Calculated properties

When three-step thermal Rh ALD on Rh(111) (cyclopentadienylbis(ethylene)rhodium(I), then HI, then H₂) (doses: 10 Pa for 2 s then 100 Pa for 10 s then 100 Pa for 10 s, with 5 s purges) is calculated with a mean-field microkinetic model on optB88-vdW//rev-vdW-DF2 (worse than guessing on published processes) (remark: this model missed its lab check; the model has no sink for the precursor's carbon, so any that stays limits growth; self-limited growth), the net Rh growth per cycle (300 °C) is 2.1 atoms/nm².